| Compound | Symmetry | Case | Method | Remark | Result |
|---|---|---|---|---|---|
| AlN | - | Hf–Mg complex (Hf_Al–Mg_Al), charge -1, spin 1/2, about Cs symmetry, nucleus: N with 4 Al at 1.87 to 1.90 Å, 3.55 Å from the atom with the most spin | HSE06 | - | isotropic part of the nitrogen-14 hyperfine tensor 25.6 MHz; ¹⁴N dipolar HFCC A_dip (A∥ = A_iso + 2A_dip) 1.55 MHz; ∫(ρ↑ − ρ↓) dV over the atom's Voronoi cell 0.046 electrons; local s-channel spin population (PAW-sphere projection) 0.008 electrons; atomic p spin population ρ_p (PAW sphere) 0.019 electrons |
| h-BN | P63/mmc | Be–vacancy complex (Be_B–V_N), at the measured lattice, charge +1, spin 1/2, about Cs symmetry, nucleus: N with 3 B at 1.38 to 1.48 Å, 1.38 Å from the atom with the most spin, mean of 2 alike, the higher in isotropic coupling's size of 2 such | r2SCAN on HSE06 geometries | this charge is never the stable one; in a test radical the isotropic part was over 25% off the all-electron value | isotropic part of the nitrogen-14 hyperfine tensor 8.20 MHz; ¹⁴N dipolar HFCC A_dip (A∥ = A_iso + 2A_dip) 2.29 MHz |